Calculated properties

| Compound | Functional | Remark | p-SBH [eV] |
|---|---|---|---|
| a-HfSiO4–Hf3Si interface | r2SCAN with HSE06 band edges | a learned potential made the glass; doubtful | 4.94 |